DFT results

| formula | functional | remark | result |
|---|---|---|---|
| Co₂MnGa(110) on a ScRh₃(110) substrate | r2SCAN+rVV10 | - | work of separation 4.41 J/m²; shortest distance across 2.50 Å; contact potential 0.42 eV |
| LaMg₂(111) on a V₂O₅(001) substrate | r2SCAN+rVV10 | this method failed a lab check: work of separation | work of separation 4.90 J/m² |